| Formula | Space group | Theory | Zero-point renormalization of the band gap (r2SCAN phonons) [meV] | Band gap renormalization at room temperature relative to the static lattice (r2SCAN phonons) [meV] | Temperature coefficient of the bandgap dE_g/dT around 300 K using r2SCAN phonons [meV/K] |
|---|---|---|---|---|---|
| chalcopyrite GaCuTe2 | I-42d | r2SCAN's harmonic phonons, and in part a learned potential's expansion of a structure that it relaxed and DFT didn't | -38 | -98 | -0.279 |